DFT results

orthopyroxene-type CoSiO3 / r2SCAN+U and HSE06 / frequency of the strongest IR mode 912 1/cm / integrated molar absorption coefficient of the strongest IR band 616 km/mol / sum of IR intensities 3545 km/mol / highest polar longitudinal optical phonon frequency 1113 1/cm
fischesserite Ag3AuSe2 / r²SCAN / frequency of the strongest IR mode 104 1/cm / integrated molar absorption coefficient of the strongest IR band 443 km/mol / sum of IR intensities 683 km/mol / highest polar longitudinal optical phonon frequency 214 1/cm
Ba2P2Se6 (No. 14) / r2SCAN+rVV10 and r2SCAN / frequency of the strongest IR mode 456 1/cm / integrated molar absorption coefficient of the strongest IR band 384 km/mol / sum of IR intensities 1426 km/mol / highest polar longitudinal optical phonon frequency 478 1/cm
Gd3BiO7 (No. 63) / r2SCAN and HSE06 / frequency of the strongest IR mode 231 1/cm / integrated molar absorption coefficient of the strongest IR band 1701 km/mol / sum of IR intensities 8965 km/mol / highest polar longitudinal optical phonon frequency 673 1/cm
KCrF3 (C2/m) / r2SCAN+U and HSE06 / frequency of the strongest IR mode 509 1/cm / integrated molar absorption coefficient of the strongest IR band 255 km/mol / sum of IR intensities 1105 km/mol / highest polar longitudinal optical phonon frequency 593 1/cm
Ca3CuIrO6 (No. 15) / r2SCAN and HSE06 / frequency of the strongest IR mode 521 1/cm / integrated molar absorption coefficient of the strongest IR band 1200 km/mol / sum of IR intensities 7455 km/mol / highest polar longitudinal optical phonon frequency 672 1/cm
Hg2SnSiP4 (No. 82) / r²SCAN / frequency of the strongest IR mode 449 1/cm / integrated molar absorption coefficient of the strongest IR band 1160 km/mol / sum of IR intensities 3303 km/mol / highest polar longitudinal optical phonon frequency 463 1/cm
SrGe2B2O8 (Pnma) / r²SCAN / frequency of the strongest IR mode 827 1/cm / integrated molar absorption coefficient of the strongest IR band 1974 km/mol / sum of IR intensities 10250 km/mol / highest polar longitudinal optical phonon frequency 1138 1/cm
GdAlO3 (No. 167) / r2SCAN and HSE06 / frequency of the strongest IR mode 450 1/cm / integrated molar absorption coefficient of the strongest IR band 1945 km/mol / sum of IR intensities 4339 km/mol / highest polar longitudinal optical phonon frequency 776 1/cm
weberite-type Na2Te2O7 / r²SCAN / frequency of the strongest IR mode 666 1/cm / integrated molar absorption coefficient of the strongest IR band 1330 km/mol / sum of IR intensities 7519 km/mol / highest polar longitudinal optical phonon frequency 838 1/cm
Mg2InNbN4 (Pmn21) / r²SCAN / frequency of the strongest IR mode 627 1/cm / integrated molar absorption coefficient of the strongest IR band 2547 km/mol / sum of IR intensities 8803 km/mol / highest polar longitudinal optical phonon frequency 806 1/cm
Eu2GeS4 (P21) / r2SCAN and HSE06 / frequency of the strongest IR mode 378 1/cm / integrated molar absorption coefficient of the strongest IR band 374 km/mol / sum of IR intensities 1956 km/mol / highest polar longitudinal optical phonon frequency 419 1/cm
K3MoCl6 (P21/c) / r2SCAN+U+rVV10 and HSE06 / frequency of the strongest IR mode 295 1/cm / integrated molar absorption coefficient of the strongest IR band 170 km/mol / sum of IR intensities 1205 km/mol / highest polar longitudinal optical phonon frequency 332 1/cm
BaSnF4 (P4/nmm) / r2SCAN+rVV10 and r2SCAN / frequency of the strongest IR mode 144 1/cm / integrated molar absorption coefficient of the strongest IR band 595 km/mol / sum of IR intensities 2071 km/mol / highest polar longitudinal optical phonon frequency 460 1/cm
K2NiF4-type Pr2NiO4 / r2SCAN+U and HSE06 / frequency of the strongest IR mode 284 1/cm / integrated molar absorption coefficient of the strongest IR band 2041 km/mol / sum of IR intensities 5350 km/mol / highest polar longitudinal optical phonon frequency 743 1/cm
HoNiSb (No. 216) / r²SCAN / frequency of the strongest IR mode 177 1/cm / integrated molar absorption coefficient of the strongest IR band 322 km/mol / sum of IR intensities 339 km/mol / highest polar longitudinal optical phonon frequency 191 1/cm
Sr3NiNb2O9 (No. 164) / r2SCAN+U and HSE06 / frequency of the strongest IR mode 247 1/cm / integrated molar absorption coefficient of the strongest IR band 4049 km/mol / sum of IR intensities 18418 km/mol / highest polar longitudinal optical phonon frequency 851 1/cm
PbC10N2H8Br2 (No. 12) / r2SCAN+rVV10 and r2SCAN / frequency of the strongest IR mode 1633 1/cm / integrated molar absorption coefficient of the strongest IR band 332 km/mol / sum of IR intensities 1902 km/mol / highest polar longitudinal optical phonon frequency 3198 1/cm
Sr3In(BO3)3 (R-3) / r²SCAN / frequency of the strongest IR mode 1200 1/cm / integrated molar absorption coefficient of the strongest IR band 3574 km/mol / sum of IR intensities 11367 km/mol / highest polar longitudinal optical phonon frequency 1356 1/cm
α-As2Se3 / r2SCAN+rVV10 and r2SCAN / frequency of the strongest IR mode 196 1/cm / integrated molar absorption coefficient of the strongest IR band 215 km/mol / sum of IR intensities 586 km/mol / highest polar longitudinal optical phonon frequency 281 1/cm
C4H10CdCl4F6N2 (C2/c) / r2SCAN+rVV10 and r2SCAN / frequency of the strongest IR mode 3063 1/cm / integrated molar absorption coefficient of the strongest IR band 3129 km/mol / sum of IR intensities 12745 km/mol / highest polar longitudinal optical phonon frequency 3217 1/cm
Li2PbGeS4 (I-42m) / r²SCAN / frequency of the strongest IR mode 376 1/cm / integrated molar absorption coefficient of the strongest IR band 1665 km/mol / sum of IR intensities 3845 km/mol / highest polar longitudinal optical phonon frequency 440 1/cm
rutile CoF2 / r2SCAN+U and HSE06 / frequency of the strongest IR mode 411 1/cm / integrated molar absorption coefficient of the strongest IR band 329 km/mol / sum of IR intensities 672 km/mol / highest polar longitudinal optical phonon frequency 533 1/cm
olivine-type LiNiAsO4 / r2SCAN+U and HSE06 / frequency of the strongest IR mode 755 1/cm / integrated molar absorption coefficient of the strongest IR band 491 km/mol / sum of IR intensities 3459 km/mol / highest polar longitudinal optical phonon frequency 908 1/cm
La4Si2O7S3 (No. 141) / r²SCAN / frequency of the strongest IR mode 953 1/cm / integrated molar absorption coefficient of the strongest IR band 2444 km/mol / sum of IR intensities 12905 km/mol / highest polar longitudinal optical phonon frequency 1020 1/cm
Ag2CuPS4 (No. 82) / r²SCAN / frequency of the strongest IR mode 479 1/cm / integrated molar absorption coefficient of the strongest IR band 1265 km/mol / sum of IR intensities 2229 km/mol / highest polar longitudinal optical phonon frequency 507 1/cm
HfZrO4 (No. 109) / r²SCAN / frequency of the strongest IR mode 264 1/cm / integrated molar absorption coefficient of the strongest IR band 2415 km/mol / sum of IR intensities 8411 km/mol / highest polar longitudinal optical phonon frequency 738 1/cm
Ca(AsF6)2 (No. 122) / r²SCAN / frequency of the strongest IR mode 614 1/cm / integrated molar absorption coefficient of the strongest IR band 869 km/mol / sum of IR intensities 3208 km/mol / highest polar longitudinal optical phonon frequency 773 1/cm
ZnAl2Se4 (No. 227) / r²SCAN / frequency of the strongest IR mode 282 1/cm / integrated molar absorption coefficient of the strongest IR band 2471 km/mol / sum of IR intensities 3114 km/mol / highest polar longitudinal optical phonon frequency 386 1/cm
Be2GeSiN4 (No. 82) / r²SCAN / frequency of the strongest IR mode 710 1/cm / integrated molar absorption coefficient of the strongest IR band 2881 km/mol / sum of IR intensities 8373 km/mol / highest polar longitudinal optical phonon frequency 1022 1/cm
Cs2AgTaS4 (No. 70) / r2SCAN+rVV10 and r2SCAN / frequency of the strongest IR mode 397 1/cm / integrated molar absorption coefficient of the strongest IR band 384 km/mol / sum of IR intensities 1089 km/mol / highest polar longitudinal optical phonon frequency 421 1/cm
SrIn2Te2Se2 (No. 66) / r2SCAN+rVV10 and r2SCAN / frequency of the strongest IR mode 181 1/cm / integrated molar absorption coefficient of the strongest IR band 308 km/mol / sum of IR intensities 1253 km/mol / highest polar longitudinal optical phonon frequency 223 1/cm